Compound  Space group  Case  Functional  Result
SrPbTi2O6  Imm2  +1.5% uniaxial strain along [001]  PBE+U  hole mass (harmonic mean over directions) 1.183 m_e
As3 Bi1 Ga12 P6 Sb2  P1  -  PET-OMat-S+D3(BJ) (machine-learned potential)  shear modulus (Hill average) 36.61 GPa; Young's modulus (Hill average) 92.45 GPa; Poisson's ratio (Hill average) 0.263; longitudinal speed of sound in a polycrystal 4.729 km/s; transverse speed of sound in a polycrystal 2.682 km/s; elastic Debye temperature 311.7 K
Hf1 O8 Si2 Sn1  P2  -  PBE0@PBE  theoretical smallest direct gap 5.853 eV
Ag1 Bi1 Nb2 O7  I-4m2  at a pressure of 2.5 GPa  r2SCAN+rVV10  volume 14 Å³ per atom